HSE run on rhombohedral LaAlO3 (R-3c), Co migration by the interstitial mechanism, path: the lowest for long-range travel, charge 0 (remark: rough, as the host's stress is far from linear; a rival form or path lies close; the supercell may bias an open shell's anisotropy; depends on the cell's size; not checked against measurements) finished: strain derivative of the migration barrier for biaxial strain in the (001) plane (tensile positive) = -11 meV/%, smallest signed change in migration barrier per unit tensile strain over all orientations, uniaxial stress along [100] = -30 meV/%, (∂E_m/∂ε)_max over orientations, uniaxial stress along [100], tension positive = 49 meV/%
HSE run on Si2N2O (Cmc21), Co migration by the interstitial mechanism, path: the lowest for long-range travel along one line, charge +1 (remark: a rival form or path lies close; the supercell may bias an open shell's anisotropy; not checked against measurements) finished: strain derivative of the migration barrier for biaxial strain in the (001) plane (tensile positive) = -86 meV/%, strain coefficient of the migration energy under uniaxial tension along [100] = -8 meV/%
DD-r²SCAN run on θ-Al2O3, tantalum hopping between interstitial positions, path: the lowest for long-range travel along one line, charge +2 (remark: a rival form or path lies close; the supercell may bias an open shell's anisotropy; not checked against measurements) finished: strain derivative of the migration barrier for biaxial strain in the (001) plane (tensile positive) = 6 meV/%, strain coefficient of the migration energy under uniaxial tension along [100] = -58 meV/%
GGA-PBEsol run on α-BeO, ruthenium hopping between interstitial positions, path: the lowest for long-range travel within one plane, charge +1 (remark: a rival form or path lies close; the supercell may bias an open shell's anisotropy; not checked against measurements) finished: strain derivative of the migration barrier for biaxial strain in the (001) plane (tensile positive) = -64 meV/%, smallest signed change in migration barrier per unit tensile strain over all orientations, uniaxial stress along [100] = -104 meV/%, (∂E_m/∂ε)_max over orientations, uniaxial stress along [100], tension positive = 20 meV/%
HSE run on ZrSiO4 (I41/amd), Mn migration by the interstitial mechanism, path: the lowest for long-range travel along one line, charge +3 (remark: the supercell may bias an open shell's anisotropy; not checked against measurements) finished: strain derivative of the migration barrier for biaxial strain in the (001) plane (tensile positive) = -48 meV/%, strain coefficient of the migration energy under uniaxial tension along [100] = -23 meV/%
r²SCAN run on bixbyite In2O3 (Ia-3, #206), vanadium hopping between interstitial positions, path: the lowest for long-range travel, charge +3 (remark: the supercell may bias an open shell's anisotropy; not checked against measurements) finished: rate of change of the diffusion barrier with equibiaxial tensile strain in the (001) plane, lowest value over orientations = -218 meV/%, rate of change of the diffusion barrier with equibiaxial tensile strain in the (001) plane, highest value over orientations = 46 meV/%, smallest signed change in migration barrier per unit tensile strain over all orientations, uniaxial stress along [110] = -121 meV/%, (∂E_m/∂ε)_max over orientations, uniaxial stress along [110], tension positive = 92 meV/%
r²SCAN run on cubic Y2O3 (Ia-3, #206), cobalt hopping between interstitial positions, path: the lowest for long-range travel, charge +1 (remark: the supercell may bias an open shell's anisotropy; not checked against measurements) finished: rate of change of the diffusion barrier with equibiaxial tensile strain in the (001) plane, lowest value over orientations = -39 meV/%, rate of change of the diffusion barrier with equibiaxial tensile strain in the (001) plane, highest value over orientations = 1 meV/%, smallest signed change in migration barrier per unit tensile strain over all orientations, uniaxial stress along [110] = -59 meV/%, (∂E_m/∂ε)_max over orientations, uniaxial stress along [110], tension positive = 52 meV/%
r²SCAN run on rutile GeO2, tungsten hopping between interstitial positions, path: the lowest for long-range travel along one line, charge +3 (remark: a rival form or path lies close; the supercell may bias an open shell's anisotropy; not checked against measurements) finished: strain derivative of the migration barrier for biaxial strain in the (001) plane (tensile positive) = -128 meV/%, smallest signed change in migration barrier per unit tensile strain over all orientations, uniaxial stress along [100] = -48 meV/%, (∂E_m/∂ε)_max over orientations, uniaxial stress along [100], tension positive = -20 meV/%